DFT results

Task: estimate the r2SCAN result for AlLuZn in P63mc, hexagonal.
Answer: modulus of elasticity in shear 68.6 GPa and Young's modulus 161 GPa

Q: What does r2SCAN give for EuMg2Pd in Cmcm, orthorhombic?
A: The modulus of elasticity in shear is 22.8 GPa and the Young's modulus is 59 GPa.

Q: What does r2SCAN give for Al2Zn2Zr in Cmmm, orthorhombic?
A: The modulus of elasticity in shear is 68.9 GPa and the Young's modulus is 170 GPa.

Task: estimate the r2SCAN result for epsilon-Au3In.
Answer: modulus of elasticity in shear 18 GPa and Young's modulus 53 GPa

Task: estimate the PBE result for LiN2P in I-42d, tetragonal.
Answer: modulus of elasticity in shear 99.2 GPa and Young's modulus 239 GPa

Q: What does r2SCAN give for LaPtSn in P-6m2?
A: The modulus of elasticity in shear is 27 GPa and the Young's modulus is 74 GPa.

Task: estimate the PBE result for LiRbSe in P4/nmm, tetragonal.
Answer: modulus of elasticity in shear 13.2 GPa and Young's modulus 33 GPa

Task: estimate the r2SCAN+rVV10 result for Fr2GeHgTe4 in I-42m, tetragonal.
Answer: modulus of elasticity in shear 8.5 GPa and Young's modulus 22.3 GPa

Q: What does r2SCAN give for PtRuSn2Ta2 in P-4m2, tetragonal?
A: The modulus of elasticity in shear is 75 GPa and the Young's modulus is 198 GPa.

Q: What does r2SCAN give for WCoGe in Pnma (no spin)?
A: The modulus of elasticity in shear is 87 GPa and the Young's modulus is 233 GPa.

Task: estimate the r2SCAN result for B4CoZr in Cmmm, orthorhombic (spin polarization neglected).
Answer: modulus of elasticity in shear 185 GPa and Young's modulus 450 GPa

Task: estimate the r2SCAN result for LaMo4N5 in P4/mmm, tetragonal (spin polarization neglected).
Answer: modulus of elasticity in shear 168 GPa and Young's modulus 411 GPa